interstitial O near the interface of SiO2 on Si0.75Ge0.25(001) strained to Si, 2.4 Å into the amorphous SiO2 from interface 1, bonded to 2 Si at charge 0, bonded to 2 Si at charge -2 by HSE06 (remark: one site in one model; shallow levels aren't counted; the defect moves or rebonds away from this site; its depth differs with its charge) -> stable charge with the Fermi level at the VBM of Si0.75Ge0.25 0.00 e, stable charge with the Fermi level at the CBM of Si0.75Ge0.25 -2 e